ordered Mg0.5Zn0.5Se in P-4m2, Hf(Zn), alloy with ordered site occupancies by DD-RSH-CAM → d_min(Hf–Se), q = +2 2.52 Å, off-center displacement of Hf (charge state +2) 0.00 Å, d_min(Hf–Se), q = +1 2.58 Å, off-center displacement of Hf (charge state +1) 0.01 Å, d_min(Hf–Se), q = 0 2.54 Å, off-center displacement of Hf (charge state 0) 0.44 Å